DFT results

Crystal & Symmetry & System & Functional & Remark & Result \\
\hline
IrAg$_2$CuAl$_2$ intermetallic & No. 115 & at 8 GPa & LAK & - & near-Fermi-level density of states (DOS, window half-width ≈ 0.2 eV) 0.294 states/eV per atom \\
CuAu-ordered In$_{0.5}$Ga$_{0.5}$Sb & - & +1% uniaxial strain along [110] & DFT (PBEsol) & without LO-TO splitting & highest phonon wavenumber at q = 0 (without LO–TO splitting) 200 cm^-1 \\
Pb3SiO & Pm-3m & - & DFT (PBE) & - & average volume per atom 24.9 Å3/atom \\
ordered Hf$_{0.5}$Ti$_{0.5}$N & No. 123 & at 4 GPa & DFT (PBEsol) & - & near-Fermi-level density of states (DOS, window half-width ≈ 0.2 eV) 0.386 states/eV per atom; average Fermi velocity 7.748 10⁵ m/s \\
ordered Sc$_{0.75}$Al$_{0.25}$N & No. 215 & - & PET-MAD-S 1.6 (machine-learned potential) & - & average volume per atom 13.4 Å3/atom \\
wurtzite CdS & No. 186 & +3% uniaxial strain along [11-20] & DFT (PBEsol) & - & lowest optical-branch frequency at the BZ center (negative for an imaginary mode) 41.54 cm^-1 \\
NbTa$_2$CN$_2$ & No. 6 & - & MACE-MPA-0 (machine-learned potential) & - & lowest optical-branch frequency at the BZ center (negative for an imaginary mode) 81.54 cm^-1 \\
ordered Ge$_{0.5}$Sn$_{0.5}$S$_{0.5}$Te$_{0.5}$ & No. 38 & - & DFT-LDA & - & average volume per atom 24.5 Å3/atom \\